Computed values

[RPBE//r2SCAN+rVV10] clean Ga-adatom GaN(000-1)-(2×2) surface, neutral S atom on N's site, 1.05 nm² cell (remark: r2SCAN+rVV10 missed its lab check; the polar slab has an unscreened field; the reference has a trapped carrier, so it depends on that one's depth): ΔE_seg, 5th atomic layer → outermost-layer site bearing an adatom (< 0 if favourable) = -1.60 eV, ΔE_seg, 5th atomic layer → threefold outermost-layer site (< 0 if favourable) = -1.66 eV, energy change on moving the solute from the fifth to the third atomic layer (negative if favourable) = -1.13 eV